DFT results

amorphous InGaZnO4 (cooled at 3 K/ps), O atom (bonded to 2 In and 1 Zn at 1.89 to 2.06 Å) (the higher in coupling of 2 such), defect-free, quenched sample 3; r2SCAN with semicore states (remark: such values missed their lab check; a learned potential made the glass); C_Q(¹⁷O) 5.59 MHz
amorphous mixed oxide of indium, gallium and zinc in the atomic proportions 3:2:1, O atom (bonded to 2 Ga and 1 Zn; 3.35 Å from the defect) at an O vacancy holding two H (charge +2; as one H on metal and a hydroxyl; the missing O was bonded to 2 In, 1 Ga and 1 Zn; nearest metals Ga at 1.9 Å, Zn at 2.4 Å, In at 2.7 Å, In at 3.0 Å and In at 3.7 Å); LAK on r2SCAN geometries (remark: such values missed their lab check; a learned potential made the glass); C_Q(¹⁷O) 2.90 MHz